monoclinic ZnHfSiO5 (C2/c)
functional: DFT-r2SCAN
average Zn-site bond length (5 nearest neighbors): 2.181 Å